Calculated properties

## coherent Si0.5Ge0.5/Si(001) heterostructure with Si0.5Ge0.5 strained to the substrate, Ge atom (bonded to 4 Si at 2.39 to 2.40 Å; 3.8 Å from the defect's centre; 0.7 Å into the Si0.5Ge0.5 from the interface) at a Si vacancy (charge -1; spin moment 1 μB; 3.5 Å into the Si0.5Ge0.5 from the interface) in a stack
r2SCAN ΔSCF on HSE06 geometries results
remark: atoms' shifts narrowly missed their lab check; one small model of the interface; the mean of any spin-split line
core-level Ge 2p binding-energy shift (relative to the same atom without the defect): -0.41 eV

## Ru(0001), with a quarter layer of O in hcp hollows (2×2), band of the skeletal bend at N bonded to two C, Ru and Ti (the lower in wavenumber of 2 such; one mode per cell) at the reacting site after the step Ti(NMe2)4 → Ti(NMe2)3* + NMe2*, 1.0 nm² cell
r2SCAN+rVV10 results
remark: the product may have lower forms
share of the named motion in the band: 33 %

## c-diindium trioxide, F interstitial defect complexed with Hf incorporated on the In sublattice (F_i–Hf_In), charge state 0, at the In site coordinated by 6 O at 2.13–2.23 Å
r²SCAN results
Bader charge of O (one atom 5.8 Å from the defect's centre): -1.29 e

## bare Al(111), band of the C-H stretch of CH bonded to Al and two C (mixed with the C-H stretch of CH bonded to two C; one mode per cell) at the reacting site after the step RuCp2 → Ru(C5H5)* + C5H5*, 1.1 nm² cell
rev-vdW-DF2 results
remark: the product may have lower forms
mean length of the stretching bonds: 1.094 Å

## a shorted capacitor of polar (Pca21) Hf0.5Zr0.5O2 (001) between Ti-ended TiN(111) electrodes, 8 cation planes thick, ordered alloy, rock-salt TiN strained to fit the film, abrupt single-domain model, polarization counted from cubic fluorite, with V in place of all the outermost cations and 1/2 O added for each outermost cation at its top interface, polarized toward the top interface
r2SCAN+rVV10 results
remark: not checked against measurements
out-of-plane polarization in the film's middle as a share of the bulk's: 114 %

## SiO2(101) (α-cristobalite, 4.9 single silanols/nm²), band of the O-H stretch of weakly hydrogen-bonded OH bonded to Si (the higher in wavenumber of 2 such; 2 modes per cell) at the reacting site after the step Sn-O-H* + HfCl4 → Sn-O-HfCl3* + HCl (earlier: SnCl4 binds at O-H and loses Cl as HCl, then H2O replaces the grafted group's Cl with OH, releasing HCl (three times)), supercell cross-section 1.6 nm²
r2SCAN+rVV10 results
remark: the product may have lower forms
mean length of the stretching bonds: 0.965 Å
Cartesian force constant between the bond's two atoms (along the bond): 48.7 eV/Å²
hydrogen-bond length from H to O: 2.58 Å

## Al(C2H5)3 adsorbed on Al-terminated Al3Ti(110) precovered with 10.0 Cl per nm², cell cross-section 1.4 nm^2
optB88-vdW//rev-vdW-DF2 results
remark: the same calculation in rev-vdW-DF2 missed its lab check on clean surfaces; the surface itself rearranges; the layer has a lower arrangement that the search missed; may include a further rebuilding of the surface
adsorption energy (negative if bound): -1.04 eV

## diffusion of chlorine along the Σ5 (210)[001] symmetrical tilt grain boundary in body-centered cubic molybdenum
RPBE results
remark: the same calculation in r2SCAN missed its lab check
energy of the substitutional Cl above the most stable state of Cl there: 0.00 eV
energy of the Cl interstitial or interstitialcy above the most stable state of Cl there: 0.68 eV

## clean C54-TiSi2(001), surface Ti atom (bonded to 7 Si, and to O of the adsorbate; 0.1 Å below the adsorbate-free surface's top heavy atom) beside reacted W(CO)6 (split into C6O5W (on Si and Ti) and O (on Si and Ti)), areal coverage of 0.64 per square nanometer
r2SCAN on r2SCAN+rVV10 geometries results
remark: the thin slab distorts; the surface is metastable, as it has a lower form; other products may be lower
Bader charge of Ti (ground state): 1.29 e
Bader charge of Ti (with the core hole, counting its charge): 0.89 e

## Si0.5Ge0.5(100) with every Si–Ge dimer saturated by OH (on Si) and H (on Ge), adjacent dimers in a row oppositely oriented, Zr atom (in C11H24N3Zr; bonded to 3 N and 5 C, and to O of the surface) of reacted ZrCp(NMe2)3 (turned into C11H24N3Zr (with H from the slab, on O)), areal coverage of 0.82 per square nanometer
PBEsol ΔSCF on r2SCAN+rVV10 geometries results
remark: its lab check passed, but had no case like this; one random arrangement of the alloy; its calibration, in a metal, may not carry over; other products may be lower; less sure, as electrons probably drifted into a level that the hole pulls down; less sure for a transition metal in a compound
core-level Zr 3d5/2 binding energy (from the vacuum level of the adsorbate-free surface, calibrated to one measured line): 184.83 eV

## beta-Ga2O3 (C2/m), Fe on Ga's site next to Si on Ga's site, in its lowest form at each charge
DD-r2SCAN results
remark: its two charges lie on unlike sites or axes; not checked against measurements
transition level above valence band (+1/0): 4.21 eV
pressure coefficient of the transition level's height above the valence band (+1/0): 18 meV/GPa
pressure coefficient of the transition level's depth below the conduction band (+1/0): 27 meV/GPa

## subsurface interstitial Cl under the Ni-terminated δ-Ni2Si(100) surface, axes b < a < c, 1.9 Cl atoms/nm², most stable site 2.15 to 4.3 Å deep
RPBE on rescaled rev-vdW-DF2 geometries results
remark: the same calculation in rev-vdW-DF2 missed its lab check on pure metals; the clean slab may be magnetic; a whole plane shifted sideways, so it may depend on the slab's size; metastable, as a structure with a displaced host atom lies over 1 eV lower
absorption energy (Cl taken from gaseous HCl minus ½ H2, negative if exothermic): 6.54 eV

## gaseous ZnMe(GeH3), name: (germyl)(methyl)zinc
binary-encounter-Bethe (BEB) theory on G0W0 levels//ωB97X-D3(BJ) results
remark: not checked against measurements
electron-impact ionization rate coefficient (Maxwellian electrons, kT = 2 eV): 4.1e-16 m³/s
electron-impact ionization rate coefficient (Maxwellian electrons, kT = 3 eV): 3.1e-15 m³/s
electron-impact ionization rate coefficient (Maxwellian electrons, kT = 5 eV): 1.9e-14 m³/s
electron-impact ionization rate coefficient (Maxwellian electrons, kT = 10 eV): 8.9e-14 m³/s

## amorphous Ga-Zn oxide (Ga:Zn = 2:1), O atom (bonded to 1 Ga and 2 Zn; 3.25 Å from the defect) at interstitial H (charge -1; as H on metal; nearest metals Ga at 1.6 Å, Zn at 2.1 Å, Zn at 2.8 Å, Ga at 2.9 Å and Zn at 3.5 Å)
HSE06 on r2SCAN geometries results
remark: such values missed their lab check; a learned potential made the glass; usually not the lowest form at this charge; includes a lasting rearrangement of the glass
quadrupole coupling C_Q of ¹⁷O: 5.87 MHz

## InGaZnO4 (amorphous, quench rate = 270 K/ps), O atom (bonded to 3 Ga; 3.20 Å from the defect) at interstitial H (charge +1; as a hydroxyl; nearest metals Zn at 2.3 Å, Zn at 2.6 Å, In at 2.7 Å, Ga at 2.7 Å and Zn at 2.7 Å)
HSE06 on r2SCAN geometries results
remark: such values missed their lab check; a learned potential made the glass
quadrupole coupling C_Q of ¹⁷O: 4.19 MHz

## Ti(0001) (clean surface), surface Ti atom (bonded to 12 Ti, and to W of the adsorbate; 0.6 Å below the adsorbate-free surface's top heavy atom) beside the adsorbed product of the step WCl5 → WCl4* + Cl*, areal coverage of 0.84 per square nanometer
r2SCAN+rVV10 results
remark: the product may have lower forms
shortest bond length Ti-Ti: 2.59 Å
longest bond length Ti-Ti: 3.67 Å
bond length Ti-W (to the adsorbate): 2.32 Å

## bare α-Al2O3(0001), surface Al atom (bonded to 3 O, and to N of the adsorbate; 0.4 Å above the adsorbate-free surface's top heavy atom) beside intact adsorbed NH, coverage 0.73 per nm²
HSE06 ΔSCF on r2SCAN+rVV10 geometries results
remark: its calibration, in a metal, may not carry over
core-level Al 2p3/2 binding energy (from the vacuum level of the adsorbate-free surface, calibrated to one measured line): 78.61 eV

## 4H-carborundum (P6_3mc, #186), Ni incorporated on the Si sublattice (NiSi), hexagonal Si position in the 4H lattice, charge q = -2, 2 unpaired e⁻, free-carrier scattering omitted, defects at 1E20/cm3, directional avg.
PBEsol (partly with r2SCAN force constants) + T-matrix and Boltzmann transport results
remark: the same calculation in r2SCAN missed its lab check on dopants that give free carriers; the defect's scattering is probably a little low; leaves out scattering by the defect's spin or reorientation; from a small supercell, whose images affect the defect strongly; the force constants are rough; sensitive to a small gap between the defect's levels
lattice thermal conductivity at 200 K: 81.0 W/(m K)
lattice thermal conductivity at 400 K: 64.5 W/(m K)
lattice thermal conductivity at 600 K: 52.3 W/(m K)

## H/Si(110) (initially one H atop each surface Si) with 4.8 × 10¹⁴ cm⁻² of added HF, recoil ejection of H from the surface, T = 0 K, cell area A = 1.25 nm², E_recoil = 4.338 eV, outward and ⊥ surface, H bound to 1 surface Si, height −0.05 Å relative to the topmost atom, single trajectory
r2SCAN molecular dynamics results
gain in potential energy (at 1.93 fs): 0.81 eV
gain in potential energy (at 4.21 fs): 2.15 eV
gain in potential energy (at 7.24 fs): 3.10 eV
gain in potential energy (at 11.22 fs): 3.52 eV
gain in potential energy (at 17.9 fs): 3.77 eV

## zero-bias junction of w-Al0.67Sc0.33N(0001) with Ti-terminated TiN(111) on both sides, 8 cation planes thick, ordered alloy with zigzag chains of the rarer cation, rock-salt TiN strained to fit the film, abrupt single-domain model, with Mo in place of the metal of the electrode's first plane at its top interface, at the top electrode
r2SCAN+rVV10 results
remark: this method missed its lab check; the electrode is strained by up to 5.6%; an electrode reconstructed; includes any change in the interface's bonding
change in the electron barrier on polarization switching (pointing away from the electrode minus toward it): -0.81 eV
effective screening length: -0.031 Å

## amorphous HfO2 with 6.7 OH per nm², then modified (added HCl: 5.0 per nm²), recoil ejection of HfCl3 from the surface, kick along the outward normal to the group HfCl3 as a whole with ligands that it shared with its neighbours, which has 4 Hf-O and 1 Cl-Hf bonds to the surface and whose Hf lies 1.85 Å below the highest atom, 1.19 nm² cell at 0 K
r2SCAN molecular dynamics results
remark: not checked against measurements; may be off, as the trajectory didn't conserve energy well; a learned potential made the glass
outward kinetic energy left to the HfCl3(OH) once it has escaped (estimated after a recoil of 8.154 eV): 0.14 eV

## ferroelectric LiTaO3 (R3c), Cu on Ta's site
r2SCAN with HSE06 band edges results
remark: less sure for a partly filled d or f shell; the host's gap is unsure; this method missed its lab check
transition level above valence band (-3/-4): 4.22 eV
transition level below conduction band (-3/-4): 1.22 eV

## 2L WSSe (SeWS–SWSe, AbA BcB stacking), out-of-plane pressure of 2 GPa, stacking labeled bottom to top, anions in uppercase
rev-vdW-DF2 with spin-orbit coupling results
remark: not checked against measurements
valence band maximum relative to the vacuum above (at Γ): -4.626 eV
share of the valence band maximum on layer 1 from the bottom: 46 %
share of the valence band maximum on layer 2 from the bottom: 54 %
conduction band minimum relative to the vacuum above (at 0.55 of the way from Γ to K): -3.823 eV
share of the conduction band minimum on layer 1 from the bottom: 68 %
share of the conduction band minimum on layer 2 from the bottom: 32 %

## amorphous In-Ga-Zn-O (In:Ga:Zn = 3:2:1), Ga atom (bonded to 4 O; 3.91 Å from the defect) at interstitial H (charge -1; as H on metal; nearest metals In at 1.8 Å, In at 1.9 Å, Ga at 2.9 Å, Ga at 3.0 Å and Ga at 3.1 Å)
HSE06 on r2SCAN geometries results
remark: such values missed their lab check; a learned potential made the glass; usually not the lowest form at this charge; includes a lasting rearrangement of the glass
quadrupole coupling C_Q of ⁷¹Ga: 33.2 MHz

## anatase (titanium(IV) oxide), N incorporated on the O sublattice complexed with N incorporated on the O sublattice (NO–NO), charge +1, spin 1/2, about Cs symmetry, nucleus: O with 3 Ti at 1.93 to 1.95 Å, 3.08 Å from the atom with the most spin, mean of 2 alike
r2SCAN on HSE06 geometries results
remark: this charge is never the stable one
quadrupole coupling eQVzz/h of ¹⁷O: -0.86 MHz
net spin on the atom (in its Voronoi cell): 0.007 electrons

## bare MgO(100) slab, etch step COF2(g) → COF (on 1 Mg and 1 O) + F (on 2 Mg), with the surface's Mg-O parted (COF2 breaking its C-F bond), supercell cross-section 1.41 nm²
r2SCAN+rVV10 results
remark: not checked against measurements; a lower path may exist; the path starts from an adduct; the product is barely a minimum; the saddle covers only a later part of the step; the saddle covers only part of the step; the saddle may be that of another motion
reverse barrier: 0.01 eV

## In-Ga-O in the amorphous phase (In:Ga at. ratio 2:1), O atom (bonded to 2 In and 1 Ga; to 3 In and 1 Ga without the defect; 3.60 Å from the defect) at interstitial H (charge -1; as a hydroxyl; nearest metals In at 2.5 Å, Ga at 2.6 Å, In at 2.6 Å, In at 2.7 Å and In at 3.3 Å)
HSE06 on r2SCAN geometries results
remark: such values missed their lab check; a learned potential made the glass; metals trap two of the electrons, and in HSE06 such forms are almost never as stable as charge +1
quadrupole coupling C_Q of ¹⁷O: 4.52 MHz

## ordinary Si–O bond near the interface between the SiO2 film and Si0.75Ge0.25(001) strained to match Si, 0.6 Å into the Si0.75Ge0.25 from interface 1, total charge 0, reaction: Si-O + HF → Si-F + H-O
RPBE + transition-state theory with a kT/h prefactor results
remark: one path at one site in one model; not checked against measurements
log10 of the zero-point-corrected forward rate per second (at 125 °C): 1.3
log10 of the zero-point-corrected forward rate per second (at 400 °C): 6.3
log10 of the zero-point-corrected reverse rate per second (at 125 °C): 10.3
log10 of the zero-point-corrected reverse rate per second (at 400 °C): 11.6

## Ti2AlC (P6_3/mmc, #194), N interstitial defect (N_i), N2 partial pressure of 1 bar, provided no compound precipitates
PBEsol on rescaled r2SCAN geometries results
remark: not checked against measurements; beyond the dilute limit, so only a formal value
log10 of the solubility in N atoms per host atom (100 °C): 14.1
log10 of the solubility in N atoms per host atom (400 °C): 5.5
log10 of the solubility in N atoms per host atom (800 °C): 1.7

## sublimation Zn2(C17H32N3)2(Et)2(s) → Zn2(C17H32N3)2(Et)2(g) (C17H32N3 has SMILES CCN(CC)C(=NC1CCCCC1)[N-]C1CCCCC1), molecular crystal, space group P-1
PBE0-D4//rev-vdW-DF2 results
remark: the same calculation in rev-vdW-DF2 missed its lab check on differences between like compounds
static sublimation energy (no vibrations): 162.3 kJ/mol
sublimation enthalpy at 298 K: 159.9 kJ/mol
D4 dispersion part of the static sublimation energy: 202.2 kJ/mol

## zinc blende BN, substitutional Zn on the B site, charge +1, spin 1, about C3v symmetry, nucleus: Zn with 4 N at 1.79 to 1.83 Å, part of the defect, 1.83 Å from the atom with the most spin
HSE06 results
remark: the isotropic part lacks core polarization
principal ⁶⁷Zn hyperfine value (smallest in size): -40.7 MHz
principal ⁶⁷Zn hyperfine value (middle in size): -40.7 MHz
principal ⁶⁷Zn hyperfine value (largest in size): -61.6 MHz

## SiH2I2 adsorbed on Si-terminated tetragonal WSi2(112) precovered with 5.6 I per nm², 1.24 nm² cell
rev-vdW-DF2 results
remark: the surface itself rearranges; the layer has a lower arrangement that the search missed; may include a further rebuilding of the surface
longest I-Si bond length within the adsorbate: 2.47 Å
Si-H bond length within the adsorbate: 1.49 Å